Computed values

Within r2SCAN with spin-orbit coupling, Zn2GaSe3Br in P1, no. 1 is found to have a r²SCAN spin-splitting energy ΔE at the VBM of 2 meV, a valence-band-edge Rashba constant calculated with r²SCAN of 0.15 eV Å, a uniaxial share of the spin texture around the valence band maximum, calculated with r2SCAN of 100 %, an overall proportion of VBM spin polarization along one axis from r2SCAN of 99 % and a spin splitting at the bottom of the conduction band with the r2SCAN meta-GGA of 0.000 meV.
Within r2SCAN with spin-orbit coupling, Sc6WO12 in R-3 is found to have a r²SCAN spin-splitting energy ΔE at the VBM of 0.000 meV, a valence-band-edge Rashba constant calculated with r²SCAN of 0.00 eV Å, a spin splitting at the bottom of the conduction band with the r2SCAN meta-GGA of 0.000 meV, an αR (CBM, r2SCAN) of 0.00 eV Å and a ΔE_valley (VBM, r2SCAN) of 0.000 meV.
Tl2AlTeI3 in P2_1, no. 4 was studied in r2SCAN with spin-orbit coupling, where its r²SCAN spin-splitting energy ΔE at the VBM equals 50 meV, its valence-band-edge Rashba constant calculated with r²SCAN equals 0.36 eV Å, its uniaxial share of the spin texture around the valence band maximum, calculated with r2SCAN equals 89 %, its overall proportion of VBM spin polarization along one axis from r2SCAN equals 87 % and its spin splitting at the bottom of the conduction band with the r2SCAN meta-GGA equals 31 meV.
Within r2SCAN with spin-orbit coupling, Rb3Cu3As2 in R-3m, no. 166 is found to have a r²SCAN spin-splitting energy ΔE at the VBM of 0.000 meV, a valence-band-edge Rashba constant calculated with r²SCAN of 0.00 eV Å, a spin splitting at the bottom of the conduction band with the r2SCAN meta-GGA of 0.000 meV, an αR (CBM, r2SCAN) of 0.00 eV Å and a ΔE_valley (VBM, r2SCAN) of 0.000 meV.
Be3ZnPo2Te2 in Pm, no. 6 was studied in r2SCAN with spin-orbit coupling, where its r²SCAN spin-splitting energy ΔE at the VBM equals 21 meV, its valence-band-edge Rashba constant calculated with r²SCAN equals 0.87 eV Å, its uniaxial share of the spin texture around the valence band maximum, calculated with r2SCAN equals 98 %, its overall proportion of VBM spin polarization along one axis from r2SCAN equals 95 % and its spin splitting at the bottom of the conduction band with the r2SCAN meta-GGA equals 3 meV.
Na2PbF6 in Immm was studied in r2SCAN with spin-orbit coupling, where its r²SCAN spin-splitting energy ΔE at the VBM equals 0.000 meV, its valence-band-edge Rashba constant calculated with r²SCAN equals 0.00 eV Å, its spin splitting at the bottom of the conduction band with the r2SCAN meta-GGA equals 0.000 meV, its αR (CBM, r2SCAN) equals 0.00 eV Å and its ΔE_valley (VBM, r2SCAN) equals 0.000 meV.